Calculated properties

[r2SCAN+rVV10] BiKPo2 [R-3m]: electron effective mass = 0.10 electron masses
[r²SCAN] Ag5SbS4 [Cmc21]: electron effective mass = 0.28 electron masses